Computed values

Q: What does r2SCAN give for CaNiCN (P4/nmm)?
A: The interband ε2 (0.5 eV) is 18, the interband ε2 (0.75 eV) is 22, the interband ε2 (1 eV) is 21, the interband ε2 (1.25 eV) is 12, the interband ε2 (1.5 eV) is 8.3 and the interband ε2 (2 eV) is 5.4.

Q: What does r2SCAN give for La₃NBr₆ (#61)?
A: The r2SCAN gap without the coupling is 3.53 eV.

Task: estimate the r2SCAN result for MoRu3 (P63/mmc).
Answer: resistivity times mean free path along worst axis 9.13 ×10⁻¹⁶ Ω m²

Task: estimate the r2SCAN result for Pd₃Au₂In₈ (#65).
Answer: plasma frequency 6.06 eV, rms Fermi velocity 9.64 ×10⁵ m/s, resistivity times mean free path 13.4 ×10⁻¹⁶ Ω m², lowest plasma frequency 5.76 eV, highest plasma frequency 6.52 eV and resistivity times mean free path along best axis 11.8 ×10⁻¹⁶ Ω m²